{"formula": "P solute atom in the Σ9 (221)/[1-10] symmetric tilt GB of face-centred cubic Rh", "case": "Γ = 1/0.87 atoms/nm²", "xc": "RPBE", "remark": "the same calculation in r2SCAN missed its lab check", "impurity segregation energy from substitutional solution in bulk rhodium, energetically most favourable site (negative if bound) [eV]": -1.67}